hexagonal La2O3, N replacing O complexed with F replacing O, charge -1, spin 1/2, on the O site with 6 La at a mean 2.73 Å and the O site with 4 La at a mean 2.39 Å, about Cs symmetry, nucleus: La with 7 O at 2.36 to 2.90 Å, with the most spin, mean of 2 alike; DD-PBE0 on HSE06 geometries (remark: hardly checked against measurements for such a metal; this charge is never the stable one; the defect's images may have set the spin's place; the orbital term is left out, and may be large; the isotropic part lacks core polarization); isotropic hyperfine constant a_iso of ¹³⁹La: 1.42 MHz; anisotropic ¹³⁹La hyperfine coupling constant b (A∥ = a + 2b): 6.24 MHz